r2SCAN+rVV10 predicts that P21/c-phase Hf$_{0.5}$Zr$_{0.5}$O$_2$ with 6.25% of cation sites Gd, 3.12% of cation sites Ge and 1.56% of O sites vacant to compensate charge (0 GPa, Zr$_{15}$Hf$_{14}$Gd$_2$GeO$_{63}$ quasirandom supercell, single configuration) has a Z*(Gd), mean of 3.98 e, a Z*(Hf), mean of 5.14 e, a Z*(Zr), mean of 5.23 e, a Z*(Ge), mean of 4.00 e and a Z*(O), mean of -2.58 e.